Simulation summary

[PBE0-D3(BJ)] gas-phase reaction [Hf(NH2)4]2 → 2 Hf(NH2)4 (remark: not checked against measurements): dissociation enthalpy at 298 K = 149.6 kJ mol⁻¹, reaction entropy change at 298 K, 1 bar = 223 J/(mol K)
[HSE06 on r2SCAN geometries] amorphous mixed oxide of indium, gallium and zinc in the atomic proportions 1:1:2, Zn atom (neighbours O at 1.89, 1.89 and 1.98 Å; nearest metal Zn at 2.65 Å; 4.63 Å from the defect) at an O vacancy holding one H (charge 0; as H on metal; the missing O was bonded to 1 In, 1 Ga and 2 Zn; nearest metals Zn at 1.9 Å, Ga at 2.0 Å, In at 2.1 Å, Zn at 2.3 Å and Zn at 3.4 Å) (remark: a learned potential made the glass; it may ionize in a larger cell; this form is never the stable one in HSE06): s-projected atomic spin population (PAW sphere) = 0.019 electrons, p-projected spin density integrated over the atomic PAW sphere = 0.028 electrons, spin-up minus spin-down d occupation in the atom's PAW sphere = 0.011 electrons
[LAK on r2SCAN geometries] amorphous In-Ga mixed oxide with a molar In-to-Ga ratio of 1:5, In atom (bonded to 5 O at 2.09 to 2.16 Å), melt-quench model no. 2, without defects (remark: such values missed their lab check, which had only other elements; a learned potential made the glass): ¹¹⁵In quadrupolar coupling constant C_Q = 145 MHz
[transition-state theory on PBE0-D3(BJ)] the gas-phase reaction Ru(Me-amd)2 + H2O → Ru(OH)(Me-amd) + HMe-amd, Me-amd: N,N'-dimethylacetamidinato (remark: not checked against measurements; the saddle lies below the separated products; the barrier from the reactants' complex may be much higher): log10 of the reaction frequency per molecule (s⁻¹) in 100 Pa of co-reactant at 200 °C = -4.8, log10 of the reaction frequency per molecule (s⁻¹) in 100 Pa of co-reactant at 300 °C = -2.3, log10 of the reaction frequency per molecule (s⁻¹) in 100 Pa of co-reactant at 400 °C = -0.5
[transition-state theory on r2SCAN+rVV10] pristine Ru(0001), reaction Hf(NMe2)4 → Hf(NMe2)3* + NMe2* (Hf(NMe2)4 = tetrakis(dimethylamido)hafnium) at a full inhibitor layer of benzotriazole (bound by benzotriazole → C6H5N3*; 1.9 per nm²), surface cell area 1.57 nm², p = 10 Pa (remark: not checked against measurements; an unconfirmed saddle; the product can fall back, so it assumes a further step that takes 1 s; with estimated vibrations): log10(net TOF / s⁻¹) at 150 °C, without competing reactions = 0.0, log10(net TOF / s⁻¹) at 250 °C, without competing reactions = -3.8, log10(net TOF / s⁻¹) at 350 °C, without competing reactions = -6.4
[r2SCAN + harmonic transition-state theory] V in #229, Hᵢ diffusion, excl. tunneling effects (remark: this method missed its lab check on activation energies; run without spin, though r2SCAN would give the crystal moments; rough, as the barrier is comparable to kT): diffusivity of deuterium relative to protium at 100 °C = 0.58, diffusivity of deuterium relative to protium at 400 °C = 0.67, diffusivity of deuterium relative to protium at 800 °C = 0.70
[B2GP-PLYP-D3(BJ)//ωB97X-D3(BJ)] gas-phase electron-impact dissociative ionization CHI₃ + e⁻ → I⁺ + CHI₂ + 2e⁻ (remark: this method's mean absolute error is over its lab check's limit): thermodynamic threshold energy at 0 K = 12.20 eV
[RPBE on r2SCAN geometries] Al₃Ti in #139, tungsten replacing aluminum, most stable of the symmetry-inequivalent sites (remark: not checked against measurements): dissolution energy of W with elemental bulk W and Al as reference states = 1.22 eV
[r2SCAN] single interstitial Tl atom in a-Si₃N₄, net charge +3, mean of per-cell minimum-energy sites (remark: this method missed its lab check; a learned potential made the glass; charge or spin leaves the guest in some cells; the guest binds to a flaw of the glass in some cells): distance from Tl to its nearest neighbor = 2.25 Å
[B2GP-PLYP-D3(BJ)//ωB97X-D3(BJ)] electron-attachment-induced fragmentation of gaseous Ru(O₂CH) into O₂CH⁻ and a neutral ruthenium atom (remark: not checked against measurements; an atom's spin-orbit lowering may be too small): thermodynamic threshold energy at 0 K = 0.28 eV
[HSE06] V_O in low-density a-InGaZnO₄ (5.24 g/cm³), O environment 2Ga + 1Zn, 7-site mean, EF at the conduction band edge, with respect to ½O₂ (remark: a learned potential made the glass; not checked against measurements): E_form, charge state 0 = 3.64 eV
[r2SCAN+rVV10] a free-standing (011) film of 8 cation layers cut from polar orthorhombic (Pca21) HfO2, polar axis c, with 1 HCl taken up on each face per 37 Å² cell (remark: not checked against measurements; includes the effect of the field from its faces' net charge; it may have no barrier to the lower form; only metastable): excess stress per surface in the direction of the 5.22 Å cell edge (positive values tensile) = -1.28 N/m, excess stress per surface transverse to the 5.22 Å cell edge (positive values tensile) = 0.43 N/m, unsigned excess shear stress τ per film face along the cell's 5.22 Å side = 0.09 N/m
[RPBE + a Boltzmann size-effect model] AuCu3-type Pd₃Sc, grain-boundary-free, perfectly rough surfaces (p = 0), orientationally averaged (remark: not checked against measurements; its bulk resistivity comes from a calculation that missed its lab check): line resistivity at 295 K (5 nm CD, aspect ratio 1) = 41.8 μΩ cm, line resistivity at 295 K (10 nm CD, aspect ratio 1) = 27.7 μΩ cm, line resistivity at 295 K (20 nm CD, aspect ratio 1) = 20.2 μΩ cm, line resistivity at 295 K (50 nm CD, aspect ratio 1) = 15.5 μΩ cm
[HSE06] zinc blende SiGe, boron in an interstitial position, an ordered alloy, charge 0, spin 1/2, about Cs symmetry, nucleus: Ge with 1 B at 1.98 Å and 2 Si at 2.32 Å, with the most spin (remark: this charge is never the stable one; the isotropic part lacks core polarization): germanium-73 hyperfine tensor eigenvalue closest to zero = -47.2 MHz, intermediate-magnitude principal value of the ⁷³Ge hyperfine tensor = -48.1 MHz, ⁷³Ge principal hyperfine coupling constant (largest in magnitude) = -114 MHz
[RPBE ΔSCF on r2SCAN+rVV10 geometries] gaseous 2,2,2-trifluoroethanol (CF3CH2OH), O atom (bonded to H and C), free molecule: O 1s photoelectron peak position on a vacuum-referenced binding-energy scale calibrated with one experimental line = 539.77 eV, O 1s binding energy shift relative to O bonded to 2 H in gas-phase H₂O = -0.13 eV
[rev-vdW-DF2] an adlayer of CHC on Mo/N-terminated β-Mo2N(001), 1.08 nm² cell: Φ(θ = 9.3 nm⁻²) = 4.33 eV, average Bader charge per adsorbate at a coverage of 9.3 nm⁻² = -0.90 e
[scalar-relativistic PBE0] Kr + Sn system (two neutral atoms in free space), state: lowest found, energy reference: free atoms (remark: not checked against measurements): V(r = 0.3 Å) = 10658.4 eV, V(r = 0.35 Å) = 7266.7 eV, V(r = 0.4 Å) = 5113.4 eV, V(r = 0.45 Å) = 3604.3 eV, V(r = 0.5 Å) = 2621.3 eV, V(r = 0.6 Å) = 1499.6 eV
[HSE06 on r2SCAN geometries] amorphous mixed oxide of indium, gallium and zinc in the atomic proportions 5:1:3, O atom (bonded to 4 In; to 3 In without the defect; 3.86 Å from the defect) at an O vacancy holding two H (charge +2; as one H on metal and a hydroxyl; the missing O was bonded to 2 In and 1 Zn; nearest metals In at 2.0 Å, In at 2.1 Å, Zn at 2.3 Å, In at 3.2 Å and Zn at 3.3 Å) (remark: such values missed their lab check; a learned potential made the glass): ¹⁷O NMR quadrupolar coupling parameter C_Q = 2.19 MHz
[ωB97M-V/SMD//B3LYP-D4] aqueous cleavage of the Zn-O bond of Zn(OH)(H2O)2-OGa(OH)2(H2O) (a cluster model of an oxide of In, Ga, Zn or Sn, such as IGZO or ITO) by oxalic acid, 1 M etchant, 3 more waters treated explicitly, bond from the metal to the incoming group forms first (remark: this method missed its lab check; the metal has fewer neighbors than in many solids, so may react far more easily than its film; the metal may hold too few waters; ωB97M-V's barriers on metals are below measured ones; forms with a further bridge, which can be much lower, were left out): free energy of activation ΔG_act (25 °C, max. rise from reactants or any prior minimum) = 27.8 kJ mol⁻¹, log10(k_Eyring/s⁻¹) per bond at 25 °C with 1 mol/L etchant = 7.9
[ωB97M-V//r2SCAN+rVV10] pristine MgO(100) surface, reaction Mg(OCH3)2* + 2 H* (on O) → Mg vacancy holding 2 H + Mg(OCH3)2(g) at a top Mg atom (originally bonded to 5 O), surface unit cell of 1.41 nm² (remark: not checked against measurements; a state may be metastable): energy required for desorption of the etch product = 3.79 eV
[ωB97M-V//ωB97X-D3(BJ)] gaseous Sb(SH)2⁻, anion of: bis(sulfanyl)antimony: ground-state 2S + 1 value = 1
[r2SCAN+rVV10] polar orthorhombic (Pca21) Hf0.5Zr0.5O2 with Se on 3.12% of the anion sites, no applied stress, random alloy modelled by one Hf₁₆Zr₁₆O₆₂Se₂ SQS, single-domain, axis convention: 1 the longest axis, 3 parallel to P on the fluorite-referenced branch (remark: not checked against measurements): elastic tensor component C44 = 63 GPa, elastic tensor component C55 = 90 GPa, elastic tensor component C66 = 127 GPa
[r2SCAN + T-matrix and Boltzmann transport] 4H-SiC in #186, arsenic replacing silicon, 4H, Si(k) site, q = +1, free-carrier scattering neglected, directionally averaged (remark: this method missed its lab check on dopants that give free carriers; the defect's scattering is probably a little low): lattice thermal conductivity at 300 K for a defect concentration of 1 × 10¹⁷ cm⁻³ = 428 W m⁻¹ K⁻¹, phonon heat conductivity for 1 × 10¹⁸ defects per cubic centimetre at 300 K = 421 W m⁻¹ K⁻¹, κ_lat(300 K) at a defect concentration of 1×10¹⁹ cm⁻³ = 369 W m⁻¹ K⁻¹, lattice thermal conductivity at 300 K for a defect concentration of 1 × 10²⁰ cm⁻³ = 228 W m⁻¹ K⁻¹, phonon heat conductivity for 1 × 10²¹ defects per cubic centimeter at 300 K = 99.4 W m⁻¹ K⁻¹
[RPBE//r2SCAN+rVV10] gaseous AlF2(CH3) (remark: only r2SCAN+rVV10 has a lab check's verdict): E(dimer) − 2E(monomer), per dimer = -1.50 eV